Calculated properties

Within r2SCAN on HSE06 geometries, a Mn dopant on an Al site in alpha-aluminum oxide (charge -1, spin 5/2, about C3 symmetry, nucleus: Al with 6 O at 1.85 to 1.99 Å, 3.41 Å from the atom with the most spin, mean of 3 alike) is found to have a quadrupole coupling eQVzz/h of ²⁷Al of -5.22 MHz and a net spin on the atom (in its Voronoi cell) of 0.003 electrons. A Sc dopant on an Al site neighboring a Be dopant on an Al site in aluminum nitride (charge 0, spin 1/2, about C1 symmetry, nucleus: Al with 4 N at 1.87 to 1.90 Å, 1.88 Å from the atom with the most spin, the higher in isotropic coupling's size of 2 such) was studied in r2SCAN on HSE06 geometries, where its quadrupole coupling eQVzz/h of ²⁷Al equals 4.79 MHz and its net spin on the atom (in its Voronoi cell) equals -0.003 electrons.